First-principles data

Calculations on the transition state for aqueous cleavage of the Mo-O bond in the MoO2(OH)-OMoO2OH cluster model of MoO3 by OH⁻ (1 further explicit water, etchant at 1 mol/L, hydrolysis; at this point: Mo-O breaks) with B3LYP-D4/C-PCM yield a r(Mo–O_leaving) of 2.863 angstrom and an imaginary frequency (absolute value) of 64 cm^-1.
Calculations on the gas-phase protolysis MoO(CH3O)Cl3 + CH3OH → MoO(CH3O)2Cl2 + HCl with ωB97X-D3(BJ) yield a Mo-O distance (new bond, first product) of 1.84 angstrom, a Mo–O Mayer bond order in the first product (new bond) of 1.08, a Hirshfeld charge of Mo in the first product of 0.90 e, a H–Cl internuclear separation for the new bond in the second-listed product of 1.28 angstrom and a MBO(H–Cl) for the new bond in the second product of 0.99.
With B3LYP-D4/C-PCM, we obtain for the intermediate state in Mo-O bond cleavage by HF(aq) in MoO3 modeled as the cluster MoO2(OH)-OMoO2OH (4 further explicit waters, etchant at 1 mol/L, a path on which the metal first binds the new group; at this point: with the bond whole and a new group other than water on the metal) a r(Mo–O_leaving) of 1.943 angstrom, a Mo-F bond length (entering group) of 1.921 angstrom and an angle between the newly bound group and the leaving group at the reaction center of 152 deg.